Formula, Space group, System, Functional, Remark, Ionization potential (IP) [eV]
KTlCu2Cl4, I222, "(010) surface, 18.4 Å film", r2SCAN meta-GGA, -, 5.91
NaGeBiTe₃(112̄0), P3m1, t_film = 8.6 Å, r2SCAN meta-GGA, -, 4.69
monoclinic ScOF(010), -, t_film = 7.7 Å, HSE06 hybrid DFT, -, 4.72
RbTlS(112̄0), P3m1, t_film = 8.6 Å, BLYP+D3, -, 2.91
Sn2Te5, C2/m, "(100) surface, 11.7 Å film", DFT (PBEsol), -, 4.43
Te₂Se, -, "neutral Se antisite on the Te site (3-fold site) in a sheet, 48-site supercell", HSE06 hybrid DFT, doubtful, 6.02
RbIO₃(110), Pmn2₁, t_film = 10.9 Å, MS1, -, 5.80
SbGaTe₃, P2₁/m, "two-dimensional crystal, layer number N = 1", r2SCAN+D3(BJ), -, 4.90
Cs₂SnZn₂Te₄(010), C2/m, t_film = 6.7 Å, DFT (PBEsol), -, 2.99
Ca₂AsH(100), P4/nmm, t_film = 4.4 Å, r2SCAN+D3(BJ), -, 3.67
MnBiSe₂Br(001), Pnma, t_film = 12.7 Å, r2SCAN+rVV10, not the ground state, 4.59
double perovskite LiLa₂NbO₆(010), -, t_film = 5.8 Å, HSE06 hybrid DFT, -, 6.09
Li₂ZrO₃(010), Cmmm, t_film = 4.7 Å, HSE12s, -, 7.09
La₂GeI₂, R3̄m, "two-dimensional crystal, 2L", DFT-LDA, -, 5.10
CaPS₃, -, "Ge at the P position in a sheet, on 1 of 6 sublattice sites", HSE06 hybrid DFT, doubtful: the cell's symmetry or starting geometry may have kept it from a lower structure, 7.40
Li₂BaSrSb₂(112̄0), P3̄m1, t_film = 9.7 Å, DFT (PBEsol), -, 3.34
YAlO₃, -, "slab model of the (010) surface, thickness ≈ 11 Å, indices referred to the ordered cell, S substituted for the outermost O", HSE06 hybrid DFT, -, 7.04
Sr₂Ta₂O₇(110), C2/m, t_film = 16.7 Å, DFT (PBEsol), -, 6.11
Sr₂CaIn₂As₄(110), C2/m, t_film = 8.1 Å, DFT-LDA, -, 4.45
ordered InP₀.₇₅Sb₀.₂₅(112̄0), R3m, t_film = 4.3 Å, SCAN+rVV10, -, 5.42
Bi₂Sb₄S₃Te₆, Cm, "two-dimensional crystal, 2L", PBEsol+D3(BJ), -, 4.97
LaAuAsH(112̄0), P3m1, t_film = 13.0 Å, v2-sregTM, -, 4.08
Cs4RuO4, I4/m, "(001) surface, 11.8 Å film", HSE06 hybrid DFT, not the ground state, 2.85
CaPb₂Br₆, -, "neutral Pb antisite on the Br site (next to 3 Pb) in a sheet, 27-site supercell", DFT (PBEsol), doubtful, 5.09